Calculated properties

[PET-OMat-S (machine-learned potential)] BaMo₃Te₃ [#176]: C44 = 29.18 GPa, ν (Hill average) = 0.264, longitudinal sound speed in the polycrystalline material = 3.275 km s⁻¹, transverse acoustic velocity v_T in polycrystalline form = 1.855 km s⁻¹, Θ_D (elastic) = 204.8 K
[SevenNet-l3i5+D3(BJ) (machine-learned potential)] Sr₂Ca₂SbBiO [#107]: C44 = 13.98 GPa, ν (Hill average) = 0.308, longitudinal sound speed in the polycrystalline material = 3.815 km s⁻¹, transverse acoustic velocity v_T in polycrystalline form = 2.008 km s⁻¹, Θ_D (elastic) = 221.0 K
[DFT-PBEsol] CuGaSe₂ [#121]: C44 = 2.84 GPa, ν (Hill average) = 0.336
[PET-MAD-S 1.6 (machine-learned potential)] LaRhAsF [#129]: C44 = 56.43 GPa, ν (Hill average) = 0.316, longitudinal sound speed in the polycrystalline material = 4.481 km s⁻¹, transverse acoustic velocity v_T in polycrystalline form = 2.324 km s⁻¹, Θ_D (elastic) = 297.3 K
[PET-OMAD-S (machine-learned potential)] Pd₃C [#182]: C44 = 79.63 GPa, ν (Hill average) = 0.354, longitudinal sound speed in the polycrystalline material = 5.223 km s⁻¹, transverse acoustic velocity v_T in polycrystalline form = 2.484 km s⁻¹, Θ_D (elastic) = 356.4 K
[SevenNet-0 (machine-learned potential)] CdIn₄Sb₄S [#160]: C44 = 10.83 GPa, ν (Hill average) = 0.357, longitudinal sound speed in the polycrystalline material = 3.154 km s⁻¹, transverse acoustic velocity v_T in polycrystalline form = 1.489 km s⁻¹, Θ_D (elastic) = 153.1 K
[PET-OMat-S (machine-learned potential)] NaLi₂CrO₄ [#121]: C44 = 41.67 GPa, ν (Hill average) = 0.296, longitudinal sound speed in the polycrystalline material = 5.730 km s⁻¹, transverse acoustic velocity v_T in polycrystalline form = 3.085 km s⁻¹, Θ_D (elastic) = 450.4 K
[PET-OMAD-S (machine-learned potential)] TaAg₈ [#139]: C44 = 62.90 GPa, highest Γ-point phonon frequency of the simulation cell = 159.2 cm-1, ν (Hill average) = 0.385, longitudinal sound speed in the polycrystalline material = 3.809 km s⁻¹, transverse acoustic velocity v_T in polycrystalline form = 1.646 km s⁻¹, Θ_D (elastic) = 216.5 K
[GAM] Na₃LiB₄C₄ [#187]: C44 = 41.15 GPa, highest Γ-point phonon frequency of the simulation cell = 1107 cm-1, ν (Hill average) = 0.186
[DFT-r2SCAN] MgHfN₂ [#166]: C44 = 109.6 GPa, ν (Hill average) = 0.207, longitudinal sound speed in the polycrystalline material = 6.807 km s⁻¹, transverse acoustic velocity v_T in polycrystalline form = 4.136 km s⁻¹, Θ_D (elastic) = 609.5 K
[MACE-MPA-0 (machine-learned potential)] MnIr₃Al₂ [#164]: C44 = 86.30 GPa, ν (Hill average) = 0.330, longitudinal sound speed in the polycrystalline material = 5.298 km s⁻¹, transverse acoustic velocity v_T in polycrystalline form = 2.666 km s⁻¹, Θ_D (elastic) = 370.8 K
[SevenNet-0 (machine-learned potential)] NaLiTa2S4 [P-3m1]: C44 = 30.67 GPa, ν (Hill average) = 0.298, longitudinal sound speed in the polycrystalline material = 4.483 km s⁻¹, transverse acoustic velocity v_T in polycrystalline form = 2.404 km s⁻¹, Θ_D (elastic) = 310.7 K
[EAM (force field)] Ta₃Mo₄ [#166]: C44 = 89.96 GPa, ν (Hill average) = 0.318, longitudinal sound speed in the polycrystalline material = 5.167 km s⁻¹, transverse acoustic velocity v_T in polycrystalline form = 2.671 km s⁻¹, Θ_D (elastic) = 349.3 K
[EAM (force field)] Co₃NiCu₃ [#107]: C44 = 92.80 GPa, ν (Hill average) = 0.309, longitudinal sound speed in the polycrystalline material = 5.066 km s⁻¹, transverse acoustic velocity v_T in polycrystalline form = 2.662 km s⁻¹, Θ_D (elastic) = 393.6 K
[PET-OMAD-S (machine-learned potential)] PtCu₄ [#87]: C44 = 72.15 GPa, ν (Hill average) = 0.377, longitudinal sound speed in the polycrystalline material = 4.390 km s⁻¹, transverse acoustic velocity v_T in polycrystalline form = 1.948 km s⁻¹, Θ_D (elastic) = 284.6 K
[PET-OMat-S (machine-learned potential)] Nb₂Ir₂In [#127]: C44 = 81.98 GPa, ν (Hill average) = 0.367, longitudinal sound speed in the polycrystalline material = 4.598 km s⁻¹, transverse acoustic velocity v_T in polycrystalline form = 2.110 km s⁻¹, Θ_D (elastic) = 270.9 K